Relaxed structures from a DFT study of SiH2CH3 adsorbed on Si-terminated CoSi2(111) precovered with 9.9 Cl per nm²

They can include metastable forms and reference structures, such as a clean host or a free molecule. Learned potentials proposed many of the starting structures, and made any amorphous part.

A slab (CCl11Co36H5Si73), relaxed in rev-vdW-DF2 with the first 54 atoms held:
126
Lattice="11.3475 0 0 -5.6737 9.8272 0 0 0 30" pbc="T T F"
Si 0 2.184 6
Si 3.783 2.184 6
Si 7.565 2.184 6
Si -1.891 5.46 6
Si 1.891 5.46 6
Si 5.674 5.46 6
Si -3.782 8.735 6
Si 0 8.735 6
Si 3.783 8.735 6
Co 1.891 1.092 6.772
Co 5.674 1.092 6.772
Co 9.456 1.092 6.772
Co 0 4.368 6.772
Co 3.783 4.368 6.772
Co 7.565 4.368 6.772
Co -1.891 7.643 6.772
Co 1.891 7.643 6.772
Co 5.674 7.643 6.772
Si 0 0 7.544
Si 3.783 0 7.544
Si 7.565 0 7.544
Si -1.891 3.276 7.544
Si 1.891 3.276 7.544
Si 5.674 3.276 7.544
Si -3.783 6.552 7.544
Si 0 6.552 7.544
Si 3.783 6.552 7.544
Si 1.891 1.092 9.088
Si 5.674 1.092 9.088
Si 9.456 1.092 9.088
Si 0 4.368 9.088
Si 3.783 4.368 9.088
Si 7.565 4.368 9.088
Si -1.891 7.643 9.088
Si 1.891 7.643 9.088
Si 5.674 7.643 9.088
Co 0 0 9.861
Co 3.783 0 9.861
Co 7.565 0 9.861
Co -1.891 3.276 9.861
Co 1.891 3.276 9.861
Co 5.674 3.276 9.861
Co -3.783 6.552 9.861
Co 0 6.552 9.861
Co 3.783 6.552 9.861
Si 0 2.184 10.633
Si 3.783 2.184 10.633
Si 7.565 2.184 10.633
Si -1.891 5.46 10.633
Si 1.891 5.46 10.633
Si 5.674 5.46 10.633
Si -3.782 8.735 10.633
Si 0 8.735 10.633
Si 3.783 8.735 10.633
Si 0.006 0.011 12.171
Si -1.874 3.249 12.182
Si 1.914 3.274 12.18
Si 5.694 3.258 12.18
Si -3.758 6.52 12.167
Si 0.034 6.525 12.185
Si 3.789 6.543 12.18
Si -1.851 9.822 12.167
Si 1.925 9.82 12.183
Co 7.573 2.168 12.923
Co -1.87 5.421 12.936
Co -3.767 8.725 12.924
Co 0.043 8.726 12.922
Co 0.011 2.202 12.986
Co 3.814 2.16 13
Co 1.904 5.448 13.011
Co 5.698 5.445 12.967
Co 3.795 8.738 12.974
Si 1.891 1.085 13.607
Si 3.801 4.356 13.628
Si -1.864 7.627 13.581
Si 5.678 7.641 13.602
Si 5.701 1.073 13.748
Si 9.469 1.092 13.736
Si 7.579 4.342 13.725
Si 1.921 7.637 13.748
Si 0.016 4.373 13.789
Si 7.555 2.169 15.21
Si -1.918 5.428 15.244
Si 0.04 8.722 15.216
Si -0.059 2.237 15.328
Si 5.755 5.394 15.314
Si -3.773 8.724 15.251
Si 3.76 8.828 15.331
Si 3.894 2.1 15.352
Si 1.859 5.488 15.363
Co 1.882 1.115 15.82
Co 3.787 4.345 15.849
Co -1.884 7.636 15.807
Co 5.679 7.609 15.817
Co 9.428 1.171 16.031
Co 5.775 0.994 16.069
Co 7.632 4.279 16.069
Co -0.038 4.436 16.121
Co 1.929 7.699 16.108
Si 3.817 6.539 16.633
Si -0.041 6.676 16.617
Si -5.642 9.8 16.585
Si 1.904 3.264 16.653
Si 5.682 3.269 16.709
Si -3.743 6.533 16.652
Si -1.971 9.766 16.657
Si 8.399 3.784 18.148
Cl 6.33 0.452 18.241
Cl 9.125 1.67 18.193
Si 1.67 8.384 18.217
Cl -0.827 4.347 18.306
Cl 5.763 9.483 18.639
Cl 3.326 0.006 18.707
Cl 2.02 3.154 18.734
Cl 4.115 6.189 18.671
Cl 5.31 3.246 18.787
Cl -3.674 6.706 18.757
Cl 0.06 7.157 19.07
Cl 2.69 8.715 20
Si 7.996 3.691 20.516
H 7.471 2.309 20.733
H 5.963 5.108 20.928
H -1.954 3.741 21.057
C 6.939 4.96 21.407
H 7.448 5.93 21.474
H 6.77 4.591 22.431

A slab (CCl11Co36H5Si73), relaxed in rev-vdW-DF2 with the first 54 atoms held:
126
Lattice="11.3475 0 0 -5.6737 9.8272 0 0 0 30" pbc="T T F"
Si 0 2.184 6
Si 3.783 2.184 6
Si 7.565 2.184 6
Si -1.891 5.46 6
Si 1.891 5.46 6
Si 5.674 5.46 6
Si -3.782 8.735 6
Si 0 8.735 6
Si 3.783 8.735 6
Co 1.891 1.092 6.772
Co 5.674 1.092 6.772
Co 9.456 1.092 6.772
Co 0 4.368 6.772
Co 3.783 4.368 6.772
Co 7.565 4.368 6.772
Co -1.891 7.643 6.772
Co 1.891 7.643 6.772
Co 5.674 7.643 6.772
Si 0 0 7.544
Si 3.783 0 7.544
Si 7.565 0 7.544
Si -1.891 3.276 7.544
Si 1.891 3.276 7.544
Si 5.674 3.276 7.544
Si -3.783 6.552 7.544
Si 0 6.552 7.544
Si 3.783 6.552 7.544
Si 1.891 1.092 9.088
Si 5.674 1.092 9.088
Si 9.456 1.092 9.088
Si 0 4.368 9.088
Si 3.783 4.368 9.088
Si 7.565 4.368 9.088
Si -1.891 7.643 9.088
Si 1.891 7.643 9.088
Si 5.674 7.643 9.088
Co 0 0 9.861
Co 3.783 0 9.861
Co 7.565 0 9.861
Co -1.891 3.276 9.861
Co 1.891 3.276 9.861
Co 5.674 3.276 9.861
Co -3.783 6.552 9.861
Co 0 6.552 9.861
Co 3.783 6.552 9.861
Si 0 2.184 10.633
Si 3.783 2.184 10.633
Si 7.565 2.184 10.633
Si -1.891 5.46 10.633
Si 1.891 5.46 10.633
Si 5.674 5.46 10.633
Si -3.782 8.735 10.633
Si 0 8.735 10.633
Si 3.783 8.735 10.633
Si 0.012 0.008 12.185
Si 7.608 0.005 12.177
Si -1.86 3.248 12.187
Si 1.911 3.255 12.193
Si 5.686 3.258 12.179
Si -3.768 6.542 12.168
Si 0.034 6.523 12.178
Si 3.786 6.542 12.176
Si -1.855 9.825 12.17
Co 7.581 2.183 12.92
Co -1.876 5.429 12.918
Co 0.059 8.726 12.903
Co -3.768 8.757 12.949
Co 0.018 2.179 12.994
Co 3.802 2.151 12.994
Co 1.898 5.441 12.998
Co 5.69 5.45 12.966
Co 3.792 8.734 12.973
Si 3.794 4.353 13.627
Si -1.856 7.634 13.557
Si 5.677 7.647 13.617
Si 5.708 1.079 13.72
Si 9.465 1.084 13.736
Si 7.573 4.354 13.716
Si 1.93 7.621 13.744
Si 1.889 1.109 13.782
Si 0.008 4.359 13.765
Si 7.562 2.205 15.207
Si -1.93 5.433 15.222
Si 0.092 8.691 15.174
Si 3.865 2.114 15.308
Si -0.032 2.167 15.336
Si 5.739 5.418 15.312
Si 1.843 5.452 15.34
Si -3.79 8.746 15.261
Si 3.742 8.803 15.333
Co 3.791 4.339 15.849
Co -1.876 7.633 15.775
Co 5.681 7.624 15.836
Co 5.771 0.991 16.022
Co 9.402 1.144 16.024
Co 1.884 1.114 16.113
Co 7.612 4.325 16.06
Co -0.075 4.38 16.078
Co 1.912 7.651 16.124
Si -1.848 9.717 16.494
Si 3.815 6.528 16.644
Si -0.065 6.626 16.586
Si 1.897 3.333 16.704
Si 5.689 3.256 16.677
Si -3.727 6.558 16.662
Si 5.636 9.783 16.679
Si 8.332 3.785 18.13
Cl 8.87 1.618 18.172
Si 1.568 8.294 18.233
Cl 6.08 0.304 18.272
Cl 2.864 0.534 18.277
Cl -0.864 4.182 18.253
Cl 4.304 6.29 18.661
Cl 5.561 9.487 18.743
Cl 5.321 3.209 18.762
Cl 2.078 3.65 18.773
Cl -3.548 6.866 18.751
Cl 0.001 7.001 19.061
Cl 2.546 8.645 20.032
Si 7.962 3.828 20.505
H 7.56 2.418 20.798
H 5.803 5.058 20.876
H -1.999 4.033 21.036
C 6.792 5.029 21.348
H 7.201 6.047 21.367
H 6.667 4.689 22.389

A slab (CCl11Co36H5Si73), relaxed in rev-vdW-DF2 with the first 54 atoms held:
126
Lattice="11.3475 0 0 -5.6737 9.8272 0 0 0 30" pbc="T T F"
Si 0 2.184 6
Si 3.783 2.184 6
Si 7.565 2.184 6
Si -1.891 5.46 6
Si 1.891 5.46 6
Si 5.674 5.46 6
Si -3.782 8.735 6
Si 0 8.735 6
Si 3.783 8.735 6
Co 1.891 1.092 6.772
Co 5.674 1.092 6.772
Co 9.456 1.092 6.772
Co 0 4.368 6.772
Co 3.783 4.368 6.772
Co 7.565 4.368 6.772
Co -1.891 7.643 6.772
Co 1.891 7.643 6.772
Co 5.674 7.643 6.772
Si 0 0 7.544
Si 3.783 0 7.544
Si 7.565 0 7.544
Si -1.891 3.276 7.544
Si 1.891 3.276 7.544
Si 5.674 3.276 7.544
Si -3.783 6.552 7.544
Si 0 6.552 7.544
Si 3.783 6.552 7.544
Si 1.891 1.092 9.088
Si 5.674 1.092 9.088
Si 9.456 1.092 9.088
Si 0 4.368 9.088
Si 3.783 4.368 9.088
Si 7.565 4.368 9.088
Si -1.891 7.643 9.088
Si 1.891 7.643 9.088
Si 5.674 7.643 9.088
Co 0 0 9.861
Co 3.783 0 9.861
Co 7.565 0 9.861
Co -1.891 3.276 9.861
Co 1.891 3.276 9.861
Co 5.674 3.276 9.861
Co -3.783 6.552 9.861
Co 0 6.552 9.861
Co 3.783 6.552 9.861
Si 0 2.184 10.633
Si 3.783 2.184 10.633
Si 7.565 2.184 10.633
Si -1.891 5.46 10.633
Si 1.891 5.46 10.633
Si 5.674 5.46 10.633
Si -3.782 8.735 10.633
Si 0 8.735 10.633
Si 3.783 8.735 10.633
Si 3.821 0.015 12.179
Si -1.876 3.28 12.171
Si 1.885 3.279 12.186
Si 5.693 3.255 12.175
Si -3.771 6.535 12.171
Si 3.8 6.501 12.186
Si 0.035 6.574 12.177
Si 1.937 9.816 12.174
Si 5.679 9.793 12.179
Co -0.014 2.156 12.943
Co -1.868 5.476 12.906
Co -3.76 8.733 12.923
Co 3.782 2.2 12.968
Co 7.594 2.188 12.967
Co 5.705 5.413 12.984
Co 1.865 5.456 12.992
Co 3.807 8.659 12.976
Co 0.058 8.777 12.96
Si 9.46 1.041 13.642
Si 1.893 1.092 13.607
Si -1.853 7.674 13.625
Si 5.66 1.149 13.739
Si -0.033 4.32 13.717
Si 3.766 4.38 13.695
Si 7.623 4.363 13.719
Si 5.754 7.6 13.731
Si 1.888 7.63 13.777
Si -1.79 5.635 15.177
Si -0.179 2.044 15.257
Si 7.539 2.174 15.277
Si 3.786 2.303 15.33
Si 5.816 5.403 15.316
Si 1.643 5.511 15.306
Si 3.91 8.352 15.254
Si -3.7 8.733 15.253
Si 0.157 8.921 15.254
Co 1.835 1.129 15.82
Co 9.222 0.667 15.909
Co -1.702 7.783 15.886
Co 5.616 1.251 16.034
Co -0.308 4.158 16.013
Co 7.862 4.334 15.994
Co 3.66 4.532 15.965
Co 5.9 7.575 16.033
Co 1.906 7.709 16.17
Si 1.796 3.31 16.587
Si 5.626 9.789 16.624
Si 3.731 0.062 16.666
Si -3.489 6.607 16.71
Si 5.706 3.494 16.831
Si 9.364 2.743 16.854
Si -0.042 7.295 17.411
Si 3.166 6.271 17.453
Si 2.431 9.427 17.603
Cl -0.266 5.209 17.999
Cl 6.391 0.855 18.132
Cl 5.071 7.127 18.082
Cl 1.837 2.969 18.627
Cl 3.327 0.127 18.697
Cl 0.211 0.257 18.657
Cl -3.354 6.176 18.761
Cl 9.348 2.765 18.926
Si 5.529 3.603 19.275
H 4.376 2.671 19.413
Cl 2.578 5.926 19.431
Cl -0.156 7.846 19.431
H 5.089 4.994 19.507
Cl 2.972 9.226 19.599
H 7.142 2.172 20.609
C 6.753 3.196 20.638
H 7.586 3.906 20.692
H 6.147 3.311 21.554

A slab (CCl11Co36H5Si73), relaxed in rev-vdW-DF2 with the first 54 atoms held:
126
Lattice="11.3475 0 0 -5.6737 9.8272 0 0 0 30" pbc="T T F"
Si 0 2.184 6
Si 3.783 2.184 6
Si 7.565 2.184 6
Si -1.891 5.46 6
Si 1.891 5.46 6
Si 5.674 5.46 6
Si -3.782 8.735 6
Si 0 8.735 6
Si 3.783 8.735 6
Co 1.891 1.092 6.772
Co 5.674 1.092 6.772
Co 9.456 1.092 6.772
Co 0 4.368 6.772
Co 3.783 4.368 6.772
Co 7.565 4.368 6.772
Co -1.891 7.643 6.772
Co 1.891 7.643 6.772
Co 5.674 7.643 6.772
Si 0 0 7.544
Si 3.783 0 7.544
Si 7.565 0 7.544
Si -1.891 3.276 7.544
Si 1.891 3.276 7.544
Si 5.674 3.276 7.544
Si -3.783 6.552 7.544
Si 0 6.552 7.544
Si 3.783 6.552 7.544
Si 1.891 1.092 9.088
Si 5.674 1.092 9.088
Si 9.456 1.092 9.088
Si 0 4.368 9.088
Si 3.783 4.368 9.088
Si 7.565 4.368 9.088
Si -1.891 7.643 9.088
Si 1.891 7.643 9.088
Si 5.674 7.643 9.088
Co 0 0 9.861
Co 3.783 0 9.861
Co 7.565 0 9.861
Co -1.891 3.276 9.861
Co 1.891 3.276 9.861
Co 5.674 3.276 9.861
Co -3.783 6.552 9.861
Co 0 6.552 9.861
Co 3.783 6.552 9.861
Si 0 2.184 10.633
Si 3.783 2.184 10.633
Si 7.565 2.184 10.633
Si -1.891 5.46 10.633
Si 1.891 5.46 10.633
Si 5.674 5.46 10.633
Si -3.782 8.735 10.633
Si 0 8.735 10.633
Si 3.783 8.735 10.633
Si 3.776 0.011 12.173
Si -1.885 3.264 12.175
Si 1.903 3.284 12.179
Si 5.681 3.27 12.178
Si 0.007 6.548 12.177
Si 7.557 6.539 12.168
Si 3.789 6.553 12.18
Si 1.897 9.82 12.18
Si 5.668 9.823 12.173
Co 0.011 2.179 12.947
Co -1.895 5.444 12.932
Co -3.794 8.717 12.93
Co -0.002 8.74 12.948
Co 3.793 2.198 12.971
Co 7.58 2.17 12.968
Co 5.677 5.449 12.955
Co 1.903 5.466 12.975
Co 3.785 8.732 12.988
Si 1.9 1.09 13.685
Si 5.677 1.099 13.714
Si 9.476 1.091 13.724
Si 0.011 4.361 13.694
Si 3.784 4.383 13.745
Si 7.557 4.357 13.716
Si -1.895 7.637 13.674
Si 5.66 7.63 13.728
Si 1.893 7.655 13.723
Si 0.042 2.214 15.223
Si 3.76 2.23 15.249
Si 7.6 2.153 15.244
Si -1.954 5.415 15.175
Si 5.68 5.484 15.23
Si -3.8 8.682 15.169
Si -0.023 8.796 15.208
Si 1.918 5.473 15.271
Si 3.75 8.742 15.294
Co 1.908 1.097 15.989
Co 5.696 1.132 16.048
Co 9.492 1.151 16.048
Co -0.004 4.384 15.998
Co -1.932 7.648 16
Co 1.852 7.729 16.049
Co 7.561 4.372 16.123
Co 3.764 4.457 16.097
Co 5.636 7.635 16.074
Si -0.046 6.557 16.345
Si 5.7 3.297 16.509
Si -5.636 9.809 16.484
Si -1.935 9.796 16.564
Si 9.4 3.291 16.682
Si 7.598 6.487 16.709
Si 7.616 0.069 16.784
Si 1.882 3.288 16.755
Si 3.679 6.647 16.83
Cl 2.032 0.177 18.148
Cl 0.82 7.16 18.144
Cl 4.929 0.679 18.212
Cl 10.473 0.773 18.238
Cl 4.637 4.02 18.225
Cl -0.728 4.323 18.213
H 8.781 2.665 18.301
Cl 6.252 7.147 18.253
Cl -2.145 7.178 18.261
Si 7.58 3.659 18.361
H 6.687 2.504 18.658
Cl 7.72 0.024 18.916
Cl 1.887 3.192 18.871
Cl 3.531 6.751 18.974
C 7.737 4.593 19.981
H -2.828 5.358 19.984
H 6.773 5.061 20.229
H 7.964 3.836 20.747

A slab (Cl11Co36Si72), relaxed in rev-vdW-DF2 with the first 54 atoms held:
119
Lattice="11.3475 0 0 -5.6737 9.8272 0 0 0 30" pbc="T T F"
Si 0 2.184 6
Si 3.783 2.184 6
Si 7.565 2.184 6
Si -1.891 5.46 6
Si 1.891 5.46 6
Si 5.674 5.46 6
Si -3.782 8.735 6
Si 0 8.735 6
Si 3.783 8.735 6
Co 1.891 1.092 6.772
Co 5.674 1.092 6.772
Co 9.456 1.092 6.772
Co 0 4.368 6.772
Co 3.783 4.368 6.772
Co 7.565 4.368 6.772
Co -1.891 7.643 6.772
Co 1.891 7.643 6.772
Co 5.674 7.643 6.772
Si 0 0 7.544
Si 3.783 0 7.544
Si 7.565 0 7.544
Si -1.891 3.276 7.544
Si 1.891 3.276 7.544
Si 5.674 3.276 7.544
Si -3.783 6.552 7.544
Si 0 6.552 7.544
Si 3.783 6.552 7.544
Si 1.891 1.092 9.088
Si 5.674 1.092 9.088
Si 9.456 1.092 9.088
Si 0 4.368 9.088
Si 3.783 4.368 9.088
Si 7.565 4.368 9.088
Si -1.891 7.643 9.088
Si 1.891 7.643 9.088
Si 5.674 7.643 9.088
Co 0 0 9.861
Co 3.783 0 9.861
Co 7.565 0 9.861
Co -1.891 3.276 9.861
Co 1.891 3.276 9.861
Co 5.674 3.276 9.861
Co -3.783 6.552 9.861
Co 0 6.552 9.861
Co 3.783 6.552 9.861
Si 0 2.184 10.633
Si 3.783 2.184 10.633
Si 7.565 2.184 10.633
Si -1.891 5.46 10.633
Si 1.891 5.46 10.633
Si 5.674 5.46 10.633
Si -3.782 8.735 10.633
Si 0 8.735 10.633
Si 3.783 8.735 10.633
Si -1.871 3.271 12.172
Si 1.888 3.276 12.178
Si 5.684 3.267 12.176
Si -3.77 6.531 12.169
Si 0.016 6.562 12.177
Si 3.763 6.552 12.187
Si -5.646 9.781 12.186
Si -1.844 9.819 12.181
Si 1.949 9.816 12.178
Co 0.01 2.158 12.937
Co 3.79 2.188 12.94
Co 7.578 2.197 12.947
Co -1.881 5.454 12.949
Co 5.651 5.456 12.901
Co 1.851 5.464 12.972
Co -3.725 8.711 12.961
Co 3.823 8.699 13.047
Co 0.073 8.767 12.962
Si 1.898 1.083 13.604
Si 9.466 1.095 13.619
Si 5.671 1.139 13.731
Si -0.017 4.305 13.748
Si 3.732 4.372 13.689
Si 7.561 4.385 13.678
Si -1.818 7.641 13.661
Si 5.762 7.616 13.743
Si 1.914 7.621 13.794
Si 5.536 5.432 15.163
Si 0.224 8.948 15.24
Si -0.111 2.029 15.276
Si 3.748 2.18 15.261
Si 7.523 2.246 15.256
Si -1.844 5.408 15.263
Si 1.722 5.452 15.289
Si -3.558 8.566 15.289
Si 3.921 8.338 15.351
Co 1.865 0.955 15.814
Co 9.287 0.763 15.868
Co 7.507 4.508 15.943
Co -1.448 7.597 15.933
Co -0.109 4.136 16.039
Co 3.643 4.385 15.984
Co 5.616 1.23 16.054
Co 6.024 7.437 16.068
Co 1.863 7.637 16.192
Si 5.61 3.447 16.596
Si 5.642 9.703 16.592
Si 9.312 3.006 16.723
Si 1.862 3.127 16.662
Si -1.859 9.75 16.659
Si -3.279 6.599 16.903
Si 3.201 6.168 17.426
Si 2.399 9.461 17.516
Si 0.076 7.173 17.597
Cl -0.118 5.067 18.113
Cl 5.152 6.929 18.071
Cl 6.402 0.915 18.177
Cl 0.196 0.256 18.609
Cl 2.107 2.809 18.694
Cl -2.305 9.743 18.678
Cl 9.046 2.917 18.79
Cl -3.236 6.354 18.97
Cl 2.749 5.785 19.437
Cl 3.028 9.169 19.474
Cl -0.014 7.758 19.583
